Calculated properties

Q: What does r²SCAN give for substitutional Pt on the Ni site at the NiSi(100)/Si(111) interface (at a coverage of 1.3 × 10¹⁴ atoms cm⁻²) (remark: the contact is strongly strained; an idealized interface; this method failed its lab check)?
A: The ΔE$_{seg}$ (NiSi bulk → interface) is -0.67 eV.

Task: estimate the r2SCAN+rVV10 result for MnS(100)/BaSe$_3$(001).
Answer: work of separation 0.33 J/m2, minimum interfacial distance 2.83 Å and dipole-induced potential shift at the interface 0.10 eV

Q: What does r²SCAN give for the a-HfO$_2$–crystalline ReTa interface (remark: a learned potential made the glass)?
A: The work function Φ of the detached electrode is 4.610 eV and the work of separation with slabs frozen at the interface geometry is 3.493 J/m2.

Q: What does r2SCAN with HSE06 band edges give for Ta2AlC on H-terminated diamond(111) (remark: this method failed its lab check)?
A: The barrier height Φ$_{Bn}$ is 4.77 eV and the barrier height Φ$_{Bp}$ is 0.52 eV.